Calculated properties

SiCl$_4$(a) → SiCl$_3$(a) + Cl(a) on the Ni(111) facet
functional: RPBE//rev-vdW-DF2
remark: not checked against measurements
reaction energy for separately adsorbed reactants and products: -0.75 eV

InAl7N8 in Cm, Fe on In's site, an ordered alloy, with chemical potentials relative to the elements of -0.11 eV for Fe and 0 eV for In
functional: r2SCAN with HSE06 band edges
remark: the defect may not keep this charge in a larger cell; not checked against measurements
formation energy in the +3 charge state with the Fermi level at the valence band maximum: -1.34 eV

P-3m1 HfS$_2$ doped with 1.7×10^21 cm^-3 Br on S sites (5.56% substitution), bulk layered material, ordered neutral dopants, lattice constants fixed at pristine r2SCAN+rVV10 values, SOC neglected
functional: r2SCAN on r2SCAN+rVV10 geometries
remark: not checked against measurements
dopant-induced VB edge shift (host-core reference): -0.130 eV
Bloch character retained by the valence band edge: 92 %
projection of the VBM state onto Br: 2.3 %
conduction-band shift ΔE$_c$ relative to the undoped crystal, aligned at the host cores: -0.027 eV
unfolded weight at the conduction band edge E$_c$: 96 %
bromine character of the conduction band edge: 0.3 %

AlFI2 adsorbed on Al-terminated NiAl(100)
functional: optB88-vdW//rev-vdW-DF2
remark: the same calculation in rev-vdW-DF2 missed its lab check
energy of adsorption (negative = exothermic): -3.05 eV
energy of formation from Al(s), HF(g), HI(g) and H$_2$(g): -6.36 eV

I-terminated Ge(100)-(2×1) (one I per dimer atom), etch step (*Ge)2(*GeI)GeI + H2O(g) → (*Ge)2(*GeI)Ge(OH) + HI(g) (H2O replacing I), simulation cell of 1.28 nm²
functional: HSE06-D3(BJ)//r2SCAN+rVV10
remark: its k-points omit Γ, so the gap may be too wide
bottom of the slab's unoccupied states relative to vacuum at the end of the step, with any evolved gas removed: -4.28 eV

HfSiO$_4$ in I4$_1$/amd, tetragonal, $\mathrm{Si_{Hf}}$-$\mathrm{B_{Si}}$ pair, charge -2, Cs symmetry, local vibrational mode: the highest of 3, in a phonon gap
functional: r2SCAN
remark: its lab check passed, but had no case like this
Δω$_{harm}$ (¹¹B→¹⁰B at defect B): 13.3 cm-1

unpassivated (10$\bar{1}$0) face of wurtzite ZnO, ordered monolayer of the phosphonic acid C2H7O3P (R-PO(OH)2 → RPO3H* + H*, R = ethyl, H* on a surface anion), grafting density 2.39 molecules/nm², 2 per simulation cell
functional: r2SCAN+rVV10 on rev-vdW-DF2 geometries
remark: this kind of calculation missed its lab check; such changes were mostly too negative; protons moved, so the layer isn't quite the equation's product
work function shift relative to the uncoated surface, from the vacuum potential step in the absence of band bending: -0.09 eV

amorphous oxide of Ga and Zn in the atomic ratio 2:1, Ga atom (with a share of the trapped electrons; neighbours O at 1.93, 1.94 and 1.96 Å; nearest metal Ga at 2.58 Å; 3.93 Å from the defect) at interstitial H (charge -1; as a hydroxyl; nearest metals Ga at 2.5 Å, Zn at 2.5 Å, Zn at 2.5 Å, Ga at 3.0 Å and Ga at 3.0 Å)
functional: r2SCAN
remark: not checked against measurements; a learned potential made the glass; metals trap two of the electrons; includes a lasting rearrangement of the glass; without the cell's charged background, about 0.2 eV higher per unit of positive charge; with the core hole its sign may differ
Ga 1s binding energy shift in the initial-state approximation, relative to the Ga mean in the pristine film: 0.43 eV
initial-state gallium 1s core-electron binding energy minus that of the same atom without the defect: 0.09 eV

C diffusion along the Σ7(321)[$\bar{1}$11] STGB in fcc Ir
functional: RPBE
remark: the same calculation in r2SCAN missed its lab check
E(substitutional C) − E(most stable C state there): 0.80 eV
energy of the C interstitial relative to the lowest-energy C configuration there: 0.00 eV

amorphous multicomponent oxide with In, Ga and Zn cations in a mole ratio of 1:2:1, O atom (bonded to 2 In, 1 Ga and 1 Zn; 3.92 Å from the defect) at an O vacancy holding two H (charge +2; as one H on metal and a hydroxyl; the missing O was bonded to 2 Ga and 1 Zn; nearest metals Ga at 1.7 Å, Zn at 2.1 Å, Ga at 2.9 Å, Ga at 3.1 Å and Zn at 3.3 Å)
functional: HSE06 on r2SCAN geometries
remark: such values missed their lab check; a learned potential made the glass; includes a lasting rearrangement of the glass
¹⁷O C_Q: -2.05 MHz

clean 4H-SiC(11$\bar{2}$0) surface, surface C atom (bonded to H and 3 Si; level with the adsorbate-free surface's top heavy atom) beside reacted EtOH (split into C2H5O (on Si) and H (on C)), surface concentration Γ = 0.93 nm⁻²
functional: HSE06 ΔSCF on r2SCAN+rVV10 geometries
remark: other products may be lower
C 1s BE (vs. E$_{vac}$ of the adsorbate-free surface, one-point calibration to experiment): 288.90 eV
C 1s BE shift from the substrate signal: 1.00 eV

H$_2$ adsorbed on Ni-terminated δ-Ni$_2$Si(100) (axes b < a < c) precovered with 5.7 Cl per nm², in-plane cell area 1.05 nm²
functional: rev-vdW-DF2
shortest adsorbate-to-substrate H–Ni bond distance: 1.64 Å
d(H–H) in the adsorbate: 0.84 Å